DFT results

crystal & symmetry & method & RI (long-wavelength limit) & electronic dielectric constant & optical constant n at 589 nm & Δn(λ → ∞) & optical anisotropy Δn (589 nm) & Abbe no. \\
\hline
Rb2TlMgF5 & Immm & r2SCAN shifted to the HSE06 gap & 1.58 & 2.50 & 1.60 & 0.010 & 0.011 & 46 \\